1. GaGe2Ir (No. 63): PBEsol (remark: without LO-TO splitting) highest zone-center phonon frequency 271 cm⁻¹
2. F4IrO2Rb2 (No. 12): SevenNet-0 (machine-learned potential) (remark: without LO-TO splitting) highest zone-center phonon frequency 947 cm⁻¹
3. CoP2RuSc (No. 119): MACE-MPA-0 (machine-learned potential) (remark: without LO-TO splitting) highest zone-center phonon frequency 427 cm⁻¹
4. Cs3FH2 (No. 71): PET-MAD-S 1.6+D3(BJ) (machine-learned potential) (remark: without LO-TO splitting) highest zone-center phonon frequency 620 cm⁻¹
5. Mo3GeSi5 (Imm2): PET-OMAD-S (machine-learned potential) (remark: without LO-TO splitting) highest zone-center phonon frequency 418 cm⁻¹
6. MgS4SeZn4 (No. 44): MACE-MPA-0 (machine-learned potential) (remark: without LO-TO splitting) highest zone-center phonon frequency 369 cm⁻¹
7. Fe2NiPt3 (No. 123): EAM (force field) (remark: without LO-TO splitting) highest zone-center phonon frequency 239 cm⁻¹
8. CdMg2Se2Te (No. 36): PBEsol (remark: without LO-TO splitting) highest zone-center phonon frequency 287 cm⁻¹
9. CoAg3Cu2 (C2/m): EAM (force field) (remark: without LO-TO splitting) highest zone-center phonon frequency 235 cm⁻¹
10. AuBaGa2 (No. 166): PET-OMat-S (machine-learned potential) (remark: without LO-TO splitting) highest zone-center phonon frequency 147 cm⁻¹
11. CaPt2ScTi (No. 119): PBEsol (remark: without LO-TO splitting) highest zone-center phonon frequency 293 cm⁻¹
12. Al2TiV (No. 139): PBEsol (remark: without LO-TO splitting) highest zone-center phonon frequency 340 cm⁻¹
13. Al2Ga2N3P (No. 160): PBEsol (remark: without LO-TO splitting) highest zone-center phonon frequency 705 cm⁻¹
14. B2MoNi (No. 11): MACE-MPA-0 (machine-learned potential) (remark: without LO-TO splitting) highest zone-center phonon frequency 844 cm⁻¹
15. SSe2Sn2Te (No. 44): MACE-MPA-0 (machine-learned potential) (remark: without LO-TO splitting) highest zone-center phonon frequency 248 cm⁻¹
16. BaCuSnSb (Cmcm): PET-MAD-S 1.6 (machine-learned potential) (remark: without LO-TO splitting) highest zone-center phonon frequency 167 cm⁻¹
17. Al6Co5Fe (No. 65): SevenNet-0 (machine-learned potential) (remark: without LO-TO splitting) highest zone-center phonon frequency 351 cm⁻¹
18. BiIn3Se6 (No. 11): MACE-MPA-0+D3(BJ) (machine-learned potential) (remark: without LO-TO splitting) highest zone-center phonon frequency 208 cm⁻¹
19. Hf4O (Fdd2): PBEsol (remark: without LO-TO splitting) highest zone-center phonon frequency 461 cm⁻¹
20. CsNaMgO2 (C2/c): LDA (remark: without LO-TO splitting) highest zone-center phonon frequency 575 cm⁻¹
21. Ca3CuPd (No. 11): PBEsol (remark: without LO-TO splitting) highest zone-center phonon frequency 226 cm⁻¹
22. Pt2PdTe6 (P-31m): SevenNet-0 (machine-learned potential) (remark: without LO-TO splitting) highest zone-center phonon frequency 125 cm⁻¹
23. MgMn2Rh3 (No. 123): MACE-MPA-0 (machine-learned potential) (remark: without LO-TO splitting) highest zone-center phonon frequency 303 cm⁻¹
24. Nb3V (No. 225): PET-MAD-S 1.6 (machine-learned potential) (remark: without LO-TO splitting) highest zone-center phonon frequency 208 cm⁻¹
25. Ag2Cu3 (No. 123): PBEsol (remark: without LO-TO splitting) highest zone-center phonon frequency 243 cm⁻¹
26. Cu4Mg5Pd (No. 123): PET-OMat-S (machine-learned potential) (remark: without LO-TO splitting) highest zone-center phonon frequency 278 cm⁻¹
27. Au7Cu2 (No. 189): PET-OMAD-S (machine-learned potential) (remark: without LO-TO splitting) highest zone-center phonon frequency 175 cm⁻¹
28. GaAl3N2P2 (P3m1): PBEsol (remark: without LO-TO splitting) highest zone-center phonon frequency 684 cm⁻¹
29. AgCo2NiF8 (Cmmm): SevenNet-0 (machine-learned potential) (remark: not the ground state; without LO-TO splitting) highest zone-center phonon frequency 374 cm⁻¹
30. B4BaPt4 (No. 87): PET-OMat-S (machine-learned potential) (remark: without LO-TO splitting) highest zone-center phonon frequency 619 cm⁻¹
31. KO6Ti3 (No. 11): SevenNet-0 (machine-learned potential) (remark: without LO-TO splitting) highest zone-center phonon frequency 581 cm⁻¹
32. Ti2NbMoC4 (R-3m): PBEsol (remark: without LO-TO splitting) highest zone-center phonon frequency 708 cm⁻¹